| crystal | space group | method | result |
|---|---|---|---|
| trigonal Cs3PbCd2Br9 | No. 164 | r2SCAN+rVV10 | n-type DOS effective mass 0.26 m_0; effective density of states at the conduction band edge at 300 K 3.4e+18 cm^-3; splitting between the lowest and second-lowest conduction bands 1.96 eV; effective mass of holes 0.67 m_0; valence band DOS mass 1.0 m_0; 300 K effective density of valence-band states NV 2.7e+19 cm^-3 |
| monoclinic Li4PtSiO6 | No. 5 | r2SCAN | electron eff. mass (6° off the (100) normal) 5.2 m_0; me*[010] 5.8 m_0; electron m* at 6° relative to the c axis 6.0 m_0 |